Simulation summary

* Ca₆Se₃S₂ [No. 12]: hybrid DFT (HSE06) volume 26.9 Å³/atom
* Pd₂CuAl₃ [No. 123]: DFT (r2SCAN) density 7.173 g/cm³, mean distance to the nearest neighbour 2.608 Å, lattice constant a 3.047 Å, lattice constant c 8.912 Å, mean distance from the Cu site to its 8 nearest neighbours 2.589 Å
* ScRhGa₅ [No. 123]: WC energy of formation -0.59 eV/atom
* LuTlS2 [R-3m], on the lattice of LuTlSe2: PBE0@PBE calculated band gap 2.49 eV
* wurtzite ZnS [No. 186], +1.2% [112̄0] uniaxial strain: MS-PBEl calculated smallest direct gap 2.560 eV; vs experiment: unstrained ZnS (2H, P63mc): band gap 3.91 eV (2 K, gap at Gamma)
* BaMgCu [P4/nmm]: DFT (r2SCAN) density of states within about 0.2 eV of the Fermi level 0.750 states/eV per atom
* Mg3Cu6AlGa2 [C2/m]: PET-OMAD-S (machine-learned potential) shear modulus (Hill average) 32.92 GPa, Young's modulus (Hill average) 88.14 GPa, highest zone-centre vibration of the computed cell 332.2 cm⁻¹, energy of mixing from MgCu2Ga and MgCu2Al in the P4/mmm structure 4.583 meV/atom, Poisson's ratio (Hill average) 0.339, longitudinal speed of sound in a polycrystal 4.660 km/s
* Cu₃AgIn [No. 8], at 5 gigapascals: DFT (PBEsol) (remark: without LO-TO splitting) top optical phonon 217 cm-1
* GaAlTe₃ [No. 36]: DFT (LDA) energy of formation -0.33 eV/atom
* Bi₂O₂S [No. 164], biaxially strained by -2% in the (0001) plane: DFT (r2SCAN) volume 18.1 Å³/atom
* Mo₄V₂C₃ [No. 157]: hybrid DFT (HSE06) (remark: without LO-TO splitting) top optical phonon 731 cm-1
* LaTiNO₂ [No. 24]: r2SCAN+D3(BJ) (remark: without LO-TO splitting) top optical phonon 870 cm-1